DFT results

PET-OMat-S (machine-learned potential) predicts that tetragonal Sr2CoO2ClI in I4mm has a shear modulus (Hill average) of 19.07 GPa, a Young's modulus (Hill average) of 48.32 GPa, an elastic constant C11 of 102.2 GPa, an elastic constant C12 of 53.33 GPa, an elastic constant C13 of 15.03 GPa and an elastic constant C33 of 26.70 GPa.

PET-OMat-S (machine-learned potential) gives MgAgZn2Te4 in Ama2 (on the lattice of MgAgZn2Se4) a shear modulus (Hill average) of 15.23 GPa, a Young's modulus (Hill average) of 42.10 GPa, a Poisson's ratio (Hill average) of 0.382, a longitudinal speed of sound in a polycrystal of 3.540 km/s, a transverse speed of sound in a polycrystal of 1.548 km/s and an elastic Debye temperature of 177.4 K.